{"compound": "diamond (carbon)", "system": "sulfur–sulfur defect pair (SC–SC), charge -1, spin 1/2, about Cs symmetry, nucleus: C with 4 C at 1.43 to 1.60 Å and 1 S at 2.08 Å, 2.08 Å from the atom with the most spin", "method": "DD-PBE0 on HSE06 geometries", "carbon-13 contact hyperfine coupling [MHz]": 43.4, "¹³C anisotropic hyperfine parameter b (A∥ = a + 2b) [MHz]": 0.98, "integrated spin magnetization in the atom's Voronoi volume [electrons]": 0.015}
{"compound": "4H-silicon carbide", "space_group": "P6₃mc", "system": "carbon–carbon defect pair (CSi–CSi), 4H polytype, charge +1, spin 1/2, on the quasi-cubic site of Si and the quasi-cubic site of Si, about C1 symmetry, nucleus: C with 4 Si at 1.87 to 1.90 Å, 2.92 Å from the atom with the most spin", "method": "DD-PBE0 on HSE06 geometries", "carbon-13 contact hyperfine coupling [MHz]": 14.2, "¹³C anisotropic hyperfine parameter b (A∥ = a + 2b) [MHz]": 4.78, "integrated spin magnetization in the atom's Voronoi volume [electrons]": 0.043}